RPBE gives Si substituting for Co at the Σ3 (112)[1-10] symmetric tilt grain boundary in fluorite CoSi2 (one antisite atom per 1.04 nm²) (remark: not checked against measurements) a segregation energy from a substitutional site in bulk CoSi2 (negative if bound) (most stable site) of -0.46 eV.